## ditungsten carbide (W₂C) (space group P3̄1m), nitrogen interstitial defect (Nᵢ), N pushes one C aside and takes its lattice position, N₂ atmosphere at 1 bar, barring compound formation
RPBE on rescaled r2SCAN geometries results
remark: not checked against measurements; the lowest interstitial has a host atom off its site, which may take a high barrier to reach; in the undisturbed crystal it would dissolve less, bind to vacancies more strongly and perhaps move faster
log10 of the solubility in N atoms per host atom (100 °C): -23.9
log10 of the solubility in N atoms per host atom (400 °C): -15.2
log10 of the solubility in N atoms per host atom (800 °C): -11.1

## tantalum (Ta) (space group Im3̄m), nitrogen interstitial defect (Nᵢ), N₂ partial pressure of 1 bar, provided no compound precipitates
PBEsol on rescaled r2SCAN geometries results
remark: the same calculation in r2SCAN missed its lab check on heats of solution; beyond the dilute limit, so only a formal value
log10 of the solubility in N atoms per host atom (100 °C): 33.2
log10 of the solubility in N atoms per host atom (400 °C): 16.6
log10 of the solubility in N atoms per host atom (800 °C): 9.0